Calculated properties

MgCo4Ga3 (R-3m), In_{Ga} (8-fold site), 1 in 12
functional: LDA
electronic DOS in a window of about ±0.4 eV centered on the Fermi energy: 0.581 states/eV per atom

rutile VO2 (P42/mnm)
functional: r²SCAN+rVV10
electronic DOS in a window of about ±0.4 eV centered on the Fermi energy: 0.465 states/eV per atom
DOS spin polarization near EF: 99.57 %
largest single-site spin moment (m_max): 1.113 μ_B

Ta3Nb2Au (P4/mmm), neutral V_{Au}, 24-atom cell
functional: HISS
electronic DOS in a window of about ±0.4 eV centered on the Fermi energy: 0.767 states/eV per atom

A15 Cr3Ge, Ni_{Cr}, 1 in 24
functional: HSE06
electronic DOS in a window of about ±0.4 eV centered on the Fermi energy: 0.545 states/eV per atom

TiVW4N6 (Pm), O_{N} (site 4 of 6), 1 in 12
functional: LDA
electronic DOS in a window of about ±0.4 eV centered on the Fermi energy: 0.476 states/eV per atom

CaRhGe2 (C2/m), neutral V_{Rh}, 32-atom cell
functional: WC
electronic DOS in a window of about ±0.4 eV centered on the Fermi energy: 0.476 states/eV per atom

Ni3Pd3AgBi (Amm2)
functional: r2SCAN
electronic DOS in a window of about ±0.4 eV centered on the Fermi energy: 0.827 states/eV per atom
DOS spin polarization near EF: -51.26 %
G_Hill: 43.50 GPa
Young's modulus E in the Hill approximation: 119.1 GPa
largest single-site spin moment (m_max): 0.526 μ_B
energy relative to the composition-weighted average of Pd6AgBi and Ni6AgBi in their P4/mmm forms: 40.58 meV atom⁻¹

Cu5Sn (F-43m)
functional: LDA
electronic DOS in a window of about ±0.4 eV centered on the Fermi energy: 0.385 states/eV per atom

AlTaSe2S2 (P-1)
functional: r²SCAN+D3(BJ)
electronic DOS in a window of about ±0.4 eV centered on the Fermi energy: 0.135 states/eV per atom

Hf3WAl8 (R3m)
functional: r2SCAN
electronic DOS in a window of about ±0.4 eV centered on the Fermi energy: 0.454 states/eV per atom

Mo2C (P-31m)
functional: PBEsol
electronic DOS in a window of about ±0.4 eV centered on the Fermi energy: 0.682 states/eV per atom

CaPbCu2As2F2 (Imma)
functional: HSE06
electronic DOS in a window of about ±0.4 eV centered on the Fermi energy: 0.300 states/eV per atom
energy relative to the composition-weighted average of CaCuAsF and PbCuAsF in their P4/nmm forms: -3.579 meV atom⁻¹

MgPtAs (F-43m), neutral Mg_{Pt}, 48-atom cell
functional: mBEEF
electronic DOS in a window of about ±0.4 eV centered on the Fermi energy: 0.392 states/eV per atom

Sb3AsTe3 (C2/m), neutral Sb_{As}, 42-atom cell
functional: LDA
electronic DOS in a window of about ±0.4 eV centered on the Fermi energy: 0.183 states/eV per atom

Mn5Si3-type Zr5Si3 (P63/mcm), Ga substituting for Si, 1 in 12
functional: PBEsol
electronic DOS in a window of about ±0.4 eV centered on the Fermi energy: 0.520 states/eV per atom

Sc2VRh5B2 (P4/mbm), neutral Rh-on-V antisite, 40-atom cell
functional: PBEsol
electronic DOS in a window of about ±0.4 eV centered on the Fermi energy: 0.611 states/eV per atom
DOS spin polarization near EF: 6.08 %
total magnetic moment per cell: 0.517 μ_B
largest single-site spin moment (m_max): 0.283 μ_B

HfRh6SiP3 (P-6)
functional: LAK
electronic DOS in a window of about ±0.4 eV centered on the Fermi energy: 0.423 states/eV per atom

Fe13Si3 (Pm-3m), neutral V_{Fe} (site 2 of 4), 32-atom cell
functional: r2SCAN
electronic DOS in a window of about ±0.4 eV centered on the Fermi energy: 0.651 states/eV per atom
DOS spin polarization near EF: -33.79 %
total magnetic moment per cell: 54.99 μ_B
largest single-site spin moment (m_max): 2.672 μ_B

AuCuSn2 (P1)
functional: WC
electronic DOS in a window of about ±0.4 eV centered on the Fermi energy: 0.371 states/eV per atom

A15 Nb3Au, Sb_{Nb}, 8.33% Sb
functional: HSE06
electronic DOS in a window of about ±0.4 eV centered on the Fermi energy: 0.749 states/eV per atom

TaW3Se6Te2 (P-6m2), neutral V_{Te}, 36-atom cell
functional: rVV10
electronic DOS in a window of about ±0.4 eV centered on the Fermi energy: 0.252 states/eV per atom

WTiMo2Se8 (Imm2), neutral Mo_{Se} (site 4 of 4), 24-atom cell
functional: SG4
electronic DOS in a window of about ±0.4 eV centered on the Fermi energy: 0.209 states/eV per atom

CaLa2Zn (Immm), neutral V_{Ca}, 36-atom cell
functional: HSE06
electronic DOS in a window of about ±0.4 eV centered on the Fermi energy: 0.781 states/eV per atom

Y3Ir2NiAl3 (P31m), neutral Ir vacancy, 27-atom cell
functional: vdW-DF-cx
electronic DOS in a window of about ±0.4 eV centered on the Fermi energy: 0.656 states/eV per atom